LiTl<sub>2</sub>SnI<sub>5</sub> (Cmc2<sub>1</sub>, orthorhombic), 119Sn Mössbauer parameters by r²SCAN+rVV10 => Sn isomer shift δ (vs. CaSnO<sub>3</sub> or SnO<sub>2</sub>) 4.03 mm/s, quadrupole splitting ΔE<sub>Q</sub> of Sn 0.24 mm/s, tin electric field gradient (V<sub>zz</sub>) -2.85 ×10²¹ V/m², quadrupole asymmetry parameter for tin 0.45
In<sub>2</sub>Sn<sub>2</sub>S<sub>5</sub> (C2/m, monoclinic), 119Sn Mössbauer parameters by r²SCAN+rVV10 => Sn isomer shift δ (vs. CaSnO<sub>3</sub> or SnO<sub>2</sub>) 3.31 mm/s, quadrupole splitting ΔE<sub>Q</sub> of Sn 0.66 mm/s, tin electric field gradient (V<sub>zz</sub>) -7.95 ×10²¹ V/m², quadrupole asymmetry parameter for tin 0.09
SrGa<sub>2</sub>Sn (Pnma, orthorhombic), 119Sn Mössbauer parameters by r2SCAN => Sn isomer shift δ (vs. CaSnO<sub>3</sub> or SnO<sub>2</sub>) 2.17 mm/s, quadrupole splitting ΔE<sub>Q</sub> of Sn -0.85 mm/s, tin electric field gradient (V<sub>zz</sub>) 10.1 ×10²¹ V/m², quadrupole asymmetry parameter for tin 0.33
In<sub>3</sub>Ga<sub>12</sub>Sn (P4/mmm, tetragonal), 119Sn Mössbauer parameters by r2SCAN => Sn isomer shift δ (vs. CaSnO<sub>3</sub> or SnO<sub>2</sub>) 2.59 mm/s, quadrupole splitting ΔE<sub>Q</sub> of Sn -0.78 mm/s, tin electric field gradient (V<sub>zz</sub>) 9.46 ×10²¹ V/m², quadrupole asymmetry parameter for tin 0.00
ScNiRuSn (F-43m, cubic), 119Sn Mössbauer parameters by r2SCAN => Sn isomer shift δ (vs. CaSnO<sub>3</sub> or SnO<sub>2</sub>) 1.27 mm/s, quadrupole splitting ΔE<sub>Q</sub> of Sn 0.00 mm/s
Tl2MgSnCl6 (P21/c), 119Sn Mössbauer spectrum by r²SCAN+rVV10 => Sn isomer shift δ (vs. CaSnO<sub>3</sub> or SnO<sub>2</sub>) 4.40 mm/s, quadrupole splitting ΔE<sub>Q</sub> of Sn 0.08 mm/s, tin electric field gradient (V<sub>zz</sub>) -0.90 ×10²¹ V/m², quadrupole asymmetry parameter for tin 0.36
Sr4Pb3SnTe8 (R-3m), 119Sn Mössbauer spectrum by r²SCAN+rVV10 => Sn isomer shift δ (vs. CaSnO<sub>3</sub> or SnO<sub>2</sub>) 3.84 mm/s, quadrupole splitting ΔE<sub>Q</sub> of Sn -0.09 mm/s, tin electric field gradient (V<sub>zz</sub>) 1.04 ×10²¹ V/m², quadrupole asymmetry parameter for tin 0.00
Ba<sub>2</sub>Ca<sub>3</sub>Al<sub>5</sub>Sn (P-6m2, hexagonal), 119Sn Mössbauer parameters by r2SCAN => Sn isomer shift δ (vs. CaSnO<sub>3</sub> or SnO<sub>2</sub>) 1.88 mm/s, quadrupole splitting ΔE<sub>Q</sub> of Sn -0.76 mm/s, tin electric field gradient (V<sub>zz</sub>) 9.15 ×10²¹ V/m², quadrupole asymmetry parameter for tin 0.00